Calculated properties

CoFe₄Ni [Amm2, #38], +2.25% shear strain between [010] and [100]; PBEsol; density of states within about 0.2 eV of the Fermi level 0.952 states/eV per atom; spin polarisation near the Fermi level -65.30 %; largest spin moment on one atom 2.709 μB